Im-3m Cs(110) on Pnma IrSi(010)
functional: r2SCAN+rVV10
work of separation W_sep: 1.10 J/m^2
shortest distance across the interface: 3.22 Å
contact potential difference: -2.80 eV

hexagonal Li₃P(0001) on a hexagonal SrCuAs(0001) substrate
functional: r2SCAN+rVV10
work of separation W_sep: 1.34 J/m^2
shortest distance across the interface: 2.41 Å
interface dipole: 0.127 eV

Fd-3m La2Hf2O7(110) on F-43m SiGe(110)
functional: r2SCAN+rVV10
work of separation W_sep: 1.21 J/m^2
shortest distance across the interface: 1.70 Å
interface dipole: -2.20 eV

Ir(111) on SnO2(100) (rutile structure)
functional: r2SCAN+rVV10
remark: this method failed a lab check: a work of adhesion's change between two substrates
work of separation W_sep: 1.62 J/m^2
adhesion energy W_ad (capped at twice the metal's surface energy): 1.62 J/m^2
contact angle: 116 deg